Simulation summary

Ag2SiS3 [Cmc21] by MS1 -> theoretical band gap 1.65 eV
CsNa2BiBr6 [R3] by HSE06 -> theoretical band gap 4.45 eV
M'-GdTaO4, +2% biaxial strain in the (001) plane by PBEsol -> theoretical band gap 3.42 eV
ScPt2Ag [I4/mmm] by r2SCAN -> theoretical band gap 0.00 eV
Hf2TiTe6 [P-3m1], -2% biaxial strain in the (0001) plane by r²SCAN-L -> theoretical band gap 0.00 eV
PbNb2O6 [C2/m] by HSEsol -> theoretical band gap 3.64 eV
Sc2SbTe [P4/mmm] by HSE06 -> theoretical band gap 0.00 eV
ScPtRhIn [F-43m] by LDA -> theoretical band gap 0.00 eV